Calculated properties

Within r2SCAN, N8Sc3Zr5 in R-3m, no. 166 is found to have a shear modulus G of 174 GPa and a Young's modulus of 421 GPa.